With r²SCAN, we obtain for ScGa2 intermetallic (P6/mmm, hexagonal) a ΔHf of -0.62 eV/atom.